Simulation summary

1. In8Sn3 [C2/m]: PET-OMat-S (machine-learned potential) (remark: doubtful: it relaxed to a cell whose proportions differ from the given one's by over 8%) E_f -0.01 eV/atom
2. La2AuP2O [C2/m, no. 12]: vdW-DF-C09 (remark: doubtful: it includes the strain energy of another functional's geometry) E_f -1.82 eV/atom
3. Hf-Ir-Al compound Hf2IrAl3 [P63/mmc, no. 194]: LDA (remark: doubtful: it includes the strain energy of another functional's geometry) E_f -0.71 eV/atom
4. MgHfNiCu [F-43m]: r²SCAN E_f -0.23 eV/atom
5. Be3CuSe2Te2 [C2]: vdW-DF-cx (remark: doubtful: it includes the strain energy of another functional's geometry) E_f -0.40 eV/atom
6. iridium zinc boride Ir2Zn2B [P4/mbm, no. 127]: PET-OMat-S (machine-learned potential) E_f -0.24 eV/atom
7. Ta-Co-Ni-Al compound Ta2CoNi5Al4 [I4/mmm, no. 139]: HSE E_f -0.46 eV/atom
8. Pd-Cu-Al compound PdCu2Al [F-43m, no. 216]: PET-MAD-S 1.6 (machine-learned potential) E_f -0.38 eV/atom
9. Mn-Fe-Pt-Ni compound Mn2Fe2Pt4Ni5 [Cm, no. 8]: r²SCAN E_f -0.28 eV/atom
10. Ti-Mo-Mn compound Ti5MoMn6 [Immm, no. 71]: HSE (remark: doubtful: it includes the strain energy of another functional's geometry) E_f 0.56 eV/atom
11. Ni3GeTe2 [P63/mmc, no. 194], free-standing 2D crystal, 1-layer-thick film: rVV10 E_f -0.11 eV/atom
12. zinc selenide ZnSe [R3m, no. 160]: LDA (remark: doubtful: it includes the strain energy of another functional's geometry) E_f -0.56 eV/atom [experiment: ZnSe (F-43m): formation enthalpy = -163 kJ/mol]
13. silver bromide Ag3Br5 [C2/m, no. 12]: r²SCAN E_f -0.49 eV/atom
14. YAlN2 [Pna21]: GGA-PBEsol E_f -1.47 eV/atom
15. BaCaAsF [P4/nmm, no. 129]: r²SCAN E_f -2.39 eV/atom
16. NbW2Ge2Si4 [I4mm, no. 107]: r²SCAN E_f -0.23 eV/atom
17. manganese copper germanide Mn5CuGe2 [Amm2, no. 38]: HSE (remark: doubtful) E_f -0.02 eV/atom
18. Hf-Ir-Co-Al compound HfIrCoAl [F-43m, no. 216]: r²SCAN (remark: doubtful: it includes the strain energy of another functional's geometry) E_f -0.90 eV/atom
19. InBP2 [P3m1]: GGA-PBEsol E_f 0.14 eV/atom
20. cadmium manganese bromide CdMn2Br6 [C2/m, no. 12], free-standing 2D crystal, 1-layer-thick film: HSE (remark: doubtful: it includes the strain energy of another functional's geometry) E_f -1.27 eV/atom
21. V-W compound V8W [I4/mmm, no. 139]: MACE-MPA-0 (machine-learned potential) E_f -0.02 eV/atom
22. Ir-Ni-Cu compound IrNiCu5 [Cm, no. 8]: MACE-MPA-0 (machine-learned potential) E_f 0.07 eV/atom
23. In4Al3GaS6Se2, free-standing 2D crystal: r²SCAN E_f -0.80 eV/atom
24. HfTaNb4B8 [C2/m]: SCAN (remark: doubtful: it includes the strain energy of another functional's geometry) E_f -0.83 eV/atom
25. indium gallium telluride InGaTe2 [P-3m1, no. 164], free-standing 2D crystal, 1-layer-thick film: optB88-vdW (remark: doubtful: it includes the strain energy of another functional's geometry) E_f -0.25 eV/atom
26. zirconium titanium nitride Zr2Ti2N3 [C2/m, no. 12]: r2SCAN+SOC (remark: doubtful: it includes the strain energy of another functional's geometry) E_f -1.77 eV/atom
27. cesium iridium sulfide CsIrS2 [P63/mmc, no. 194]: MS1 (remark: doubtful: it includes the strain energy of another functional's geometry) E_f -0.59 eV/atom
28. Ti2PtS4Se2 [Cm]: RPA@r2SCAN E_f -1.04 eV/atom
29. lithium silver zirconium selenide LiAg3ZrSe4 [P-43m, no. 215]: TM E_f -0.62 eV/atom
30. La2Pd6B [R-3m]: GGA-PBEsol E_f -0.75 eV/atom
31. ilmenite-type SnTiO3 [R-3, no. 148]: r2SCAN+rVV10 E_f -2.59 eV/atom
32. hafnium manganese oxide HfMn5O6 [P-6, no. 174]: r²SCAN (remark: not the ground state) E_f -1.94 eV/atom